DFT results

r²SCANh gives KAlS₂ (I4̄2d, No. 122) a calculated least direct gap of 5.02 eV, a density of 2.16 g/cm³ and an energy above competing phases of 55 meV/atom.
HSE06 predicts that RbCoO₂ (I4̄2d, No. 122) has a calculated band gap of 2.78 eV.
r²SCAN+rVV10 predicts that Ba₂RhIrN₂ (P4₂/mnm, No. 136) has a magnetic moment of 0.00 μB/atom.
PBE predicts that Y₂Fe₃Pt (R3̄m, No. 166) has a largest atomic moment of 2.31 μB, a magnetisation of 0.68 T, a size of the spin polarisation at Fermi level of 58 % and a lead of parallel spins over the best other order of 56 meV per magnetic atom.
r²SCAN+U predicts that Cs₂MgMnF₆ (P4/mmm, No. 123) has a density of 4.93 g/cm³ and an energy above competing phases of 25 meV/atom.
r2SCAN predicts that Fe₂IrTcO₈ (Imm2, No. 44) has a density of 7.04 g/cm³, a cohesive energy of 5.19 eV/atom and a states at Fermi level of 0.198 per eV per atom.
DD-r²SCANH with spin-orbit coupling predicts that Lu₂WO₆ (P2/c, No. 13) has an excess of the least direct gap over the band gap by DD-r2SCANH of 0.00 eV.
HSE06 predicts that Sb₂O₃ (P2₁/c, No. 14) has a calculated least direct gap of 3.67 eV. In the lab, Sb2O3 (orthorhombic, Pccn) shows an optical gap of 3.3 eV.
r2SCAN gives Cs₃CuO₂ (P4₂/mnm, No. 136) a formation energy of -1.13 eV/atom.
r²SCAN+U predicts that BeW2F8 (C2) has a density of 5.25 g/cm³ and an energy above competing phases of 89 meV/atom.
r2SCAN predicts that NaCuPd2O6 (Cmmm) has a magnetic moment of 0.09 μB/atom.
r2SCAN predicts that RbAgF₆ (R3̄, No. 148) has a density of 4.08 g/cm³, an energy above competing phases of -41 meV/atom and a cohesive energy of 2.63 eV/atom.
HSEsol gives Li5TlSe3 (Cm) a formation energy of -1.14 eV/atom.
PBEsol+DMFT at 600 K, paramagnetic gives Li₂GaCrO₄ (P2/c, No. 13) (double counting: following, kelvin: 600) a gap of the paramagnet by DMFT of 3.4 eV, a paramagnet's largest lasting local moment along one axis by DMFT of 2.9 μB and a largest instantaneous local moment along one axis by DMFT of 3.06 μB.
r²SCAN+D3 predicts that Bi₂O₂(TeO₃) (P2₁, No. 4) has a magnetic moment of 0.00 μB/atom.
r2SCAN gives Hf2(CN2)N2 (Immm) a volume of 14.7 Å³/atom.
r2SCAN gives La₂PtN₂ (I4/mmm, No. 139) a density of 9.31 g/cm³, an energy above competing phases of -142 meV/atom, a cohesive energy of 6.06 eV/atom and a states at Fermi level of 0.03 per eV per atom.
r2SCAN predicts that La6In2ON (Fm-3m) has a volume of 26.7 Å³/atom.
PBE gives cubic SiP₂ (spin-paired calculation) a bulk modulus of 110 GPa. In the lab, SiP2 (phase not stated) shows a bulk modulus of 128.4 GPa (298 K).
r²SCAN+U+rVV10 predicts that Cs2AgFeCl6 (Cm) has a formation energy of -1.51 eV/atom.
r²SCAN+U predicts that NaFePO₄ (Cmcm, No. 63) has a density of 3.72 g/cm³. When NaFePO4 (maricite, Pnma) is measured, the density is 3.66 g/cm³.
LAK gives Li₄ZnP₂ (R3m, No. 160) a calculated least direct gap of 2.09 eV.
r2SCAN predicts that NaLiSi₃O₇ (Cc, No. 9) has a formation energy of -2.83 eV/atom.
r2SCAN gives Rb₆Mg₇Pb₅ (I4mm, No. 107) a density of 4.07 g/cm³, a cohesive energy of 1.90 eV/atom and a states at Fermi level of 0.584 per eV per atom.
r2SCAN predicts that NaHfTe₂ (R3̄m, No. 166) has a magnetic moment of 0.00 μB/atom.
r2SCAN gives Mn₂SnSeS₃ (Amm2, No. 38) a formation energy of -0.80 eV/atom.
HSE06 predicts that CsAu2As (Pnma) has a calculated band gap of 0.00 eV.
r2SCAN predicts that InCr₃V₂S₈ (Cm, No. 8) (remark: the magnetic order is undecided) has a magnetic moment of 0.50 μB/atom.
HSE06 predicts that wurtzite-stannite Ag₂HgSnSe₄ has a calculated band gap of 0.44 eV.
r²SCAN+rVV10 gives 1T'''-MoS₂ (P31m, No. 157) a magnetic moment of 0.00 μB/atom.
r2SCAN predicts that K2MnBi2 (Ibam) has a density of 4.70 g/cm³, an energy above competing phases of 131 meV/atom, a cohesive energy of 2.21 eV/atom and a states at Fermi level of 0.42 per eV per atom.
HSE06 predicts that NaBeAs (P4/nmm, No. 129) has a calculated band gap of 1.97 eV.